First-principles data

CsPaF6 in Cmme, No. 67 / r2SCAN meta-GGA / net magnetization: 0.0 μB/atom